{"compound": "ordered ZnTe0.5Se0.5", "space_group": "I-42d", "method": "PBEsol, with HSE06's band energies", "acoustic phonons' share of the electrons' resistance, to the nearest 5% [%]": 5, "momentum relaxation time of electrons [fs]": 75, "electron mobility from full matrix elements, along the best axis [cm²/(V s)]": 1000, "size of the Seebeck coefficient with 10¹⁸ electrons per cm³, by that model [μV/K]": 200, "electrons' density-of-states mass on HSE06's bands [mₑ]": 0.12, "acoustic phonons' share of the holes' resistance, to the nearest 5% [%]": 5}